Calculated properties

a 6-layer stack of WS2 in AbA BcB AbA CaC AbA BcB stacking, sites lettered from the bottom, anions in capitals / rev-vdW-DF2 (remark: not checked against measurements) / avg. ESP at layer 2 atoms minus avg. ESP at layer 1 atoms (bottom-up numbering) -51.4 mV / avg. ESP at layer 3 atoms minus avg. ESP at layer 2 atoms (bottom-up numbering) 60.3 mV / avg. ESP at layer 4 atoms minus avg. ESP at layer 3 atoms (bottom-up numbering) 60.7 mV / avg. ESP at layer 5 atoms minus avg. ESP at layer 4 atoms (bottom-up numbering) -60.8 mV / avg. ESP at layer 6 atoms minus avg. ESP at layer 5 atoms (bottom-up numbering) -68.8 mV
6-layer stack of BN in Ab Bc Ca Bc Ca Bc stacking, stacking sequence read from the bottom up, capital letters denote anions / optB86b-vdW (remark: not checked against measurements) / avg. ESP at layer 2 atoms minus avg. ESP at layer 1 atoms (bottom-up numbering) 163.3 mV / avg. ESP at layer 3 atoms minus avg. ESP at layer 2 atoms (bottom-up numbering) 141.2 mV / avg. ESP at layer 4 atoms minus avg. ESP at layer 3 atoms (bottom-up numbering) -134.6 mV / avg. ESP at layer 5 atoms minus avg. ESP at layer 4 atoms (bottom-up numbering) 133.0 mV / avg. ESP at layer 6 atoms minus avg. ESP at layer 5 atoms (bottom-up numbering) -156.9 mV